DFT results

crystal & space group & system & functional & remark & result \\
\hline
monoclinic Li₂Au₃H₆ & C2/m, #12 & - & r2SCAN+D4 & - & density of states within about 0.4 eV of the Fermi level 0.098 states/eV per atom \\
trigonal V₂S₃Se & P3m1, #156 & - & PBE & doubtful & density of states within about 0.4 eV of the Fermi level 0.569 states/eV per atom; spin polarisation near the Fermi level 0.46 % \\
trigonal Ag₂Cu₇Sn₃ & P3m1, #156 & - & PBEsol & - & density of states within about 0.4 eV of the Fermi level 0.234 states/eV per atom \\
trigonal ZrWMo₄N₆ & P3m1, #156 & - & r2SCAN & - & density of states within about 0.4 eV of the Fermi level 0.406 states/eV per atom \\
monoclinic Co₄GeSi₃ & P2₁, #4 & +1.5% uniaxial strain along [001] & LDA & - & density of states within about 0.4 eV of the Fermi level 0.376 states/eV per atom \\
MoReS3Se & Pm & - & PBE+D3(BJ) & - & density of states within about 0.4 eV of the Fermi level 0.412 states/eV per atom \\
Co3NiSi8 & R-3m & at 20 GPa & LDA & - & density of states within about 0.4 eV of the Fermi level 0.241 states/eV per atom \\
monoclinic TiVO₄ & P2₁/c, #14 & +1.5% biaxial strain in the (001) plane & WC & doubtful & density of states within about 0.4 eV of the Fermi level 0.416 states/eV per atom; spin polarisation near the Fermi level 79.79 % \\